First-principles data

According to GGA-PBEsol, RbCuF3 [Pm-3m] (on the lattice of RbFeF3) has a mean distance to the nearest neighbour of 2.239 Å and a mean distance from the Cu site to its 6 nearest neighbours of 2.067 Å.
At the MACE-MPA-0 (machine-learned potential) level, α-quartz silica shows a bulk modulus of 35 GPa. In experiments on it, the bulk modulus is 37.7 GPa (alpha-quartz, single crystal, 298 K, adiabatic, ultrasonic interferometry).